Simulation summary

wurtzite AlN (P63mc), Cr on Al's site, charge +1, spin 1, about C3v symmetry, nucleus: Al with 4 N at 1.88 to 1.92 Å, 4.95 Å from the atom with the most spin; HSE06 (remark: the isotropic part lacks core polarization); principal ²⁷Al hyperfine value (smallest in size): 0.04 MHz; principal ²⁷Al hyperfine value (middle in size): 0.04 MHz; principal ²⁷Al hyperfine value (largest in size): 0.51 MHz
initially bare Ru(10-10), then modified (added O: 8.7 per nm²), recoil ejection of O from the surface, kick along the outward normal to the O atom, which has 3 O-Ru bonds to the surface and is outermost, 0.92 nm² cell at 0 K, one trajectory after a recoil of 6.022 eV; r²SCAN molecular dynamics; kinetic energy of the O along the normal (at 6.59 fs): 4.50 eV; kinetic energy of the O along the normal (at 14.89 fs): 2.44 eV; kinetic energy of the O along the normal (at 25.74 fs): 1.31 eV; kinetic energy of the O along the normal (at 39.44 fs): 0.68 eV; kinetic energy of the O along the normal (at 61.82 fs): 0.35 eV
amorphous In-Ga-O with In:Ga = 1:5, O atom (bonded to 3 Ga; 2.87 Å from the defect) at interstitial H (charge -1; as H on metal; nearest metals Ga at 1.6 Å, Ga at 2.3 Å, Ga at 2.4 Å, Ga at 2.8 Å and Ga at 3.0 Å); r²SCAN (remark: not checked against measurements; a learned potential made the glass; usually not the lowest form at this charge; without the cell's charged background, about 0.2 eV higher per unit of positive charge; with the core hole its sign may differ); initial-state O 1s binding-energy shift (relative to its element's mean in the defect-free film): 0.05 eV; initial-state O 1s binding-energy shift (relative to the same atom without the defect): -0.24 eV
zinc-blende SiC (3C, F-43m) with 3.12% Tl substitution on the Si sublattice (1.5×10²¹ dopants/cm³), non-SOC calculation, ordered array of neutral impurities, host at its undoped r2SCAN lattice constants; LAK on r²SCAN geometries (remark: not checked against measurements; its carriers are neither clearly free nor bound; the valence band edge is ill-defined); theoretical mean energy of the majority-spin impurity band in the gap (above the valence band edge): 0.11 eV; theoretical bottom of the majority-spin impurity band in the gap (above the valence band edge): -0.02 eV; theoretical top of the majority-spin impurity band in the gap (above the valence band edge): 0.25 eV; filling of the majority-spin impurity band in the gap: 100 %; share on Tl of the majority-spin impurity band in the gap: 13 %; share on Tl's neighbors of the majority-spin impurity band in the gap: 31 %
SiH(NMe2)3 adsorbed on Si0.5Ge0.5(100)-(2×1), with one Cl on each dimer atom, coverage 0.82 per nm², intact; HSE06-D3//r²SCAN+rVV10 (remark: not checked against measurements; the gap nearly closes, so it's sensitive to the cell and method; one random arrangement of the alloy); adsorption energy (negative if bound): -0.54 eV
a Si vacancy near the interface of Si2N2O on Si(001), 0.9 Å into the Si from interface 2, at a site bonded to 1 N + 1 O + 2 Si, Fermi level at the VBM of Si, against Si; HSE06 (remark: one site in one model; a broken-symmetry spin state; not checked against measurements); formation energy (charge 0): 2.69 eV
alpha-Al2O3 (R-3c, #167), Tc on the Al site, charge +1, spin 3/2, about C3 symmetry, nucleus: O with 3 Al at 1.88 to 2.05 Å and 1 Tc at 2.00 Å, 2.0 Å from the atom with the most spin, mean of 3 alike; DD-PBE0 on HSE06 geometries; isotropic ¹⁷O hyperfine coupling a: -1.02 MHz; axial ¹⁷O hyperfine coupling b (A∥ = a + 2b): 2.05 MHz; quadrupole coupling eQVzz/h of ¹⁷O: 2.80 MHz; net spin on the atom (in its Voronoi cell): 0.062 electrons
Mo3Si (Pm-3n, #223), K on the Mo site, element-rich limits at μi = μi(pure element) or where a vacancy formation energy reaches zero, other compounds neglected; RPBE on r²SCAN geometries (remark: not checked against measurements); solution energy (Mo-rich, K from bulk K): 6.68 eV; solution energy (Si-rich, K from bulk K): 6.27 eV
a Ge dangling bond (backed by three Ge) with B in place of the Ge near the interface of Al2O3 on Ge(001), 0.5 Å into the Ge from interface 2, the lower (001) face of Ge against Al2O3; r²SCAN (remark: one site in one model; shallow levels aren't counted); stable charge with the Fermi level at the VBM of Ge: 0.00 e; stable charge with the Fermi level at the CBM of Ge: -1 e
bulk crystalline NiF2 (P42/mnm), etch reaction NiF2(s) + 2 H(Me2amd)(g) → Ni(Me2amd)2(g) + 2 HF(g) (Me2amd = N,N'-dimethylacetamidinate); HSE06-D3(BJ)//r²SCAN+rVV10 (remark: only r2SCAN+rVV10 has a lab check's verdict); overall reaction energy per atom removed: 2.61 eV
m-ZrO2, Co on the Zr site, charge +1, spin 2, about C1 symmetry, nucleus: O with 1 Co at 1.73 Å and 2 Zr at 2.25 to 2.26 Å, 1.73 Å from the atom with the most spin; DD-PBE0 on HSE06 geometries (remark: a lower, rearranged state exists; the ground state is unsure); isotropic ¹⁷O hyperfine coupling a: -10.8 MHz; axial ¹⁷O hyperfine coupling b (A∥ = a + 2b): -8.35 MHz; quadrupole coupling eQVzz/h of ¹⁷O: -3.86 MHz; net spin on the atom (in its Voronoi cell): 0.356 electrons
HfO2 on GaN(0001), N atom (bonded to 4 Ga at 1.88 to 2.04 Å; 1.9 Å from the defect's centre; 1.5 Å into the GaN from the interface at the Ga face (0001) of GaN) at a Ga dangling bond (backed by three N) (charge +1; 1.2 Å into the GaN from the interface at the Ga face (0001) of GaN) in a stack; HSE06 ΔSCF (remark: atoms' shifts narrowly missed their lab check; one small model of the interface); core-level N 1s binding-energy shift (relative to the same atom without the defect): 0.79 eV
Mo (Im-3m, #229), Cl_Mo-H_i pair, supercell with 108 lattice sites; r²SCAN; Cl-H distance (in the most stable configuration found): 2.20 Å
first transition state in the aqueous oxidation of the Si-Si bond of SiHF-Si on an edge of a ten-atom cage cut from silicon and capped with H, as on a (100) face (a cluster model of silicon) by H2O2 with NH3, 3 further explicit waters, etchant at 1 mol/L, its parts already together, multistep oxidation; at this point: Si-O forms and H transfer; ωB97M-V/SMD//B3LYP-D4; Si-Si Wiberg bond order (bond to the leaving group): 0.95; intrinsic atomic orbital charge on the central Si: 0.76 e; intrinsic atomic orbital charge on the leaving Si: -0.01 e; Si-O Wiberg bond order (forming bond): 0.16
wurtzite ZnO with Co on 25% of the cation sites, stress-free, one quasi-random Zn36Co12O48 cell; HSE06 (remark: not checked against measurements; an electronic state is unsure); static permittivity perpendicular to c (at fixed strain): 8.08; static permittivity along c (at fixed strain): 8.84
low quartz (SiO2), S on the O site complexed with F on the O site, charge 0, spin 1/2, about C1 symmetry, nucleus: F with 1 Si at 1.58 Å, part of the defect, 2.88 Å from the atom with the most spin; HSE06 (remark: this charge is never the stable one); net spin on the atom (in its Voronoi cell): 0.001 electrons
single tin atom substituted into the titanium lattice 4.5 Å beneath the (0001) face; rev-vdW-DF2 (remark: this method missed its lab check on pure metals; magnetic, but relaxed without spin); substitution energy (Sn taken from solid α-Sn, Ti returned to solid Ti): -1.11 eV
anatase TiO2, Y on the Ti site complexed with Al on the Ti site, charge -1, spin 1/2, about Cs symmetry, nucleus: Ti with 6 O at 1.83 to 2.16 Å, 2.16 Å from the atom with the most spin; HSE06 (remark: this charge is never the stable one); isotropic ⁴⁷Ti hyperfine coupling a: 2.73 MHz; axial ⁴⁷Ti hyperfine coupling b (A∥ = a + 2b): -0.14 MHz; quadrupole coupling eQVzz/h of ⁴⁷Ti: 33.8 MHz; field-gradient asymmetry η: 0.38; net spin on the atom (in its Voronoi cell): -0.019 electrons; net s spin on the atom (in its PAW sphere): -0.001 electrons
rocksalt MgO, Ti on the Mg site complexed with F on the O site, charge 0, spin 3/2, about Cs symmetry, nucleus: O with 5 Mg at 2.00 to 2.11 Å and 1 Ti at 2.22 Å, 2.22 Å from the atom with the most spin, mean of 2 alike; PBEsol on HSE06 geometries; isotropic ¹⁷O hyperfine coupling a: -7.87 MHz; axial ¹⁷O hyperfine coupling b (A∥ = a + 2b): 1.52 MHz; quadrupole coupling eQVzz/h of ¹⁷O: -0.48 MHz; net spin on the atom (in its Voronoi cell): 0.078 electrons
a shorted capacitor of tetragonal (P4mm) PbZr0.5Ti0.5O3 (001) between Rh-ended RhAl(001) electrodes, 16 cation planes thick, ending in (Zr,Ti)O2 below and PbO above, ordered alloy, CsCl-type RhAl strained to fit the film, abrupt single-domain model, polarized away from the top interface; PBEsol on r²SCAN+rVV10 geometries (remark: the same calculation in HSE06 missed its lab check; the electrode is strained by up to 5.2%; a band edge is near the Fermi level in r2SCAN+rVV10, so carriers may spill into the film); electron barrier (interface that the polarization points away from): 1.38 eV; electron barrier (interface that the polarization points toward): -0.12 eV; hole barrier (interface that the polarization points away from): 1.04 eV; hole barrier (interface that the polarization points toward): 2.53 eV
2H-MoTe2 (P63/mmc) substitutionally doped with vanadium to 5.4×10²⁰ cm⁻³ (4.17% of the molybdenum sites), regular array of neutral impurities in a bulk layered crystal clamped at its undoped r2SCAN+rVV10 lattice; r²SCAN on r²SCAN+rVV10 geometries (remark: the same calculation in HSE06 missed its lab check); change from spin-orbit coupling in the optical effective mass (undoped host with as many holes in rigid bands): -1 %
diamond cubic Si (Fd-3m, #227), interstitial Li complexed with a substitutional Au dopant, charge +1, spin 3/2, about C3v symmetry, nucleus: Au with 4 Si at 2.42 to 2.47 Å and 1 Li at 2.47 Å, part of the defect and with the most spin; HSE06 (remark: the ground state is unsure); net spin on the atom (in its Voronoi cell): 0.456 electrons; net s spin on the atom (in its PAW sphere): -0.006 electrons; net p spin on the atom (in its PAW sphere): 0.228 electrons; net d spin on the atom (in its PAW sphere): 0.094 electrons
ZnInGaO4 (R3m, #160), interstitial Li, ordered model, q = +1, n_def = 1×10²⁰ cm⁻³, T = 300 K, BTE-RTA without phonon-carrier scattering; HSE06 (partly with r²SCAN force constants) + T-matrix and Boltzmann transport (remark: the same calculation in r2SCAN missed its lab check on dopants that give free carriers; the defect's scattering is probably a little low; the real, disordered material conducts heat much less well); phonon mean free path (below which 50% of the heat is carried): 190 nm
fully NH-covered TiN(111), with NH on the N sites that continue the bulk lattice, surface Ti atom (bonded to 2 N, and to 3 O of the adsorbate; 1.4 Å above the adsorbate-free surface's top heavy atom) beside reacted O3 (split into HO2 (with H from the slab, on Ti) and O (on Ti)), adsorbed at an areal density of 1.08/nm²; r²SCAN ΔSCF on r²SCAN+rVV10 geometries (remark: its lab check passed, but had no case like this; an idealized termination; other products may be lower); core-level Ti 2p3/2 binding-energy shift (relative to the substrate's own line): 0.62 eV; initial-state part of the Ti 2p3/2 shift (relative to the substrate's own line): -1.07 eV; final-state (screening) part of the Ti 2p3/2 shift (relative to the substrate's own line): 1.69 eV